r2SCAN with spin–orbit coupling predicts that B2 LaAg (r2SCAN-relaxed structure) (remark: the lattice has imaginary phonons at 295 K in one or more functionals) has a ballistic-limit conductance per cross-sectional area, current crossing the (001) plane of 0.572 ×10¹⁵ S/m², a ballistic-limit conductance per cross-sectional area, current crossing the (110) plane of 0.615 ×10¹⁵ S/m² and a ballistic-limit conductance per cross-sectional area, current crossing the (111) plane of 0.644 ×10¹⁵ S/m².
HSE06 predicts that HfOsGe (space group P-62m) (r2SCAN-relaxed structure) has a ballistic-limit conductance per cross-sectional area, current crossing the (0001) plane of 0.746 ×10¹⁵ S/m², a ballistic-limit conductance per cross-sectional area, current crossing the (10-10) plane of 0.211 ×10¹⁵ S/m², a ballistic-limit conductance per cross-sectional area, current crossing the (11-20) plane of 0.210 ×10¹⁵ S/m² and a ballistic-limit conductance per cross-sectional area, current crossing the (10-11) plane of 0.647 ×10¹⁵ S/m².
B3LYP-D4/C-PCM with 12 explicit outer waters predicts that aqueous [Hf(C2H6O7P2)(H2O)6]²⁺ (square antiprismatic, singlet, ligand bound by 2 phosphoryl O, protonated at alcohol O and phosphoryl O ×2; ligand, in any protonation state: 1-hydroxyethane-1,1-diphosphonate) has an average Hf–O(phosphoryl) bond length of 2.132 Å, a mean Hf–O(water) bond distance of 2.249 Å, a number of H-bonds donated by the solute to the outer waters of 11 and a number of H-bonds accepted by the solute from the outer waters of 4.
r2SCAN gives K interstitial in a-Ga2O3 (q = +1 e, averaged over the simulation cells) (remark: a learned potential made the glass) a Bader charge of K at the start of migration of 0.85 e, a net spin moment at the initial site of the migration path of 0 Bohr magnetons, a d_min(K–X), X = any atom, migration initial state of 2.54 Å and a network deformation energy of the glass in the initial configuration of the diffusion hop of 0.45 eV.